compound  space group  method  remark  formation enthalpy [eV atom⁻¹]
monoclinic FeMn2  #15  vdW-DF-cx  doubtful: it includes the strain energy of another functional's geometry  -0.06